Computed values

compound; symmetry; case; method; remark; result
RhTe6I3; R-3c; Rh monovacancy; DFT-HSE06; further charges may be stable; "(+1/−1) CTL above the VBM 0.81 eV; (+1/−1) CTL below the CBM 0.62 eV"
o-HfO2; Pca21; complex of a Sc atom occupying a Hf lattice site and a La atom occupying a Hf lattice site; DFT-HSE06; "the host may rearrange around La_Hf–Sc_Hf(+2); the host may rearrange around La_Hf–Sc_Hf(+1)"; "(+2/+1) CTL above the VBM 0.41 eV; (+2/+1) CTL below the CBM 5.67 eV"
(110) half-Heusler MgPdSb surface; -; outermost layer MgPdSb, subsurface MgPdSb; DFT-r2SCAN; -; workfunction 4.45 eV
(110) fcc PdH surface; -; outermost layer PdH, subsurface PdH; DFT-r2SCAN; -; mean in-plane tensile surface stress 0.7 N/m
pyrite-type GeN2; -; Si atom occupying a N lattice site, chemical potential limit: equilibrium with host decomposition phases; r2SCAN with HSE06 band edges; -; formation energy with the Fermi level at midgap 7.21 eV
Mg3HgO4; Cmmm; Hg monovacancy; r2SCAN with HSE06 band edges; further charges may be stable; "number of singly occupied orbitals in the -1 charge state 1; number of singly occupied orbitals in the -2 charge state 0.00"
Bi2TeO6; P21/c; Sn atom occupying a Bi lattice site; r2SCAN with HSE06 band edges; -; 300 K emission peak width (FWHM) for capture of a CBM electron by the 0 charge state 0.65 eV
high-temperature Y(BH4)3; -; Zr atom occupying an Y lattice site, chemical potential limit: equilibrium with host decomposition phases; r2SCAN with HSE06 band edges; further charges may be stable; "formation energy at the VBM for charge state +1 -0.88 eV; formation energy at the VBM for charge state 0 3.29 eV; formation energy at the VBM for charge state -1 8.99 eV; formation energy at the VBM for charge state -2 15.85 eV"
SrCa4P8; C2/m; P monovacancy, on the 4i (0.45, 0, 0.34) site; DFT-HSE06; -; "(+1/0) CTL above the VBM 1.84 eV; (+1/0) CTL below the CBM 0.03 eV"
SrCl2; -; Sr migration by the vacancy mechanism, fluorite-type, charge -2; RPA+ on HSE06's orbitals; not checked against measurements; E_m (shortest jump, 4.95 Å) 1.68 eV
Ba3InSe4Br; I4/mcm; Se-on-Br antisite defect; r2SCAN+rVV10 with HSE06 band edges; -; "number of singly occupied orbitals in the +3 charge state 0.00; number of singly occupied orbitals in the +1 charge state 0.00; number of singly occupied orbitals in the 0 charge state 1; number of singly occupied orbitals in the -1 charge state 0.00"
Cu5Si2S7; Cc; -; DFT-r2SCAN; -; enthalpy of formation -0.54 eV/atom
TiSnO3; P21/m; -; DFT-HSE06; -; theoretical bandgap in the monolayer limit 3.75 eV
ZnZrNb2O8; P2; interstitial H; r2SCAN with HSE06 band edges; -; "zero-phonon line energy E_ZPL for capture of a hole by the defect with charge 0 4.19 eV; Franck–Condon shift for hole capture at charge 0 0.98 eV; ⟨ħω⟩ (h⁺ capture, initial q = 0) 69 meV; Huang–Rhys factor S (lower bound, hole capture, q = 0) 14.2; classical activation barrier to radiationless hole capture at a centre of charge 0 2.62 eV; peak photon energy emitted if hole capture by the 0 charge state is radiative 3.21 eV"
RbK2TbV2O8; P-3m1; (0001) surface, ending in half a plane of Rb over O; DFT-r2SCAN; -; displacement of surface rubidium atoms away from the middle of the slab -0.11 angstrom
(100) Ag4Bi2O5 surface; Pnna; outermost layer O, subsurface Ag, from the bulk band edges; DFT-r2SCAN; -; ionization potential (IP) 6.26 eV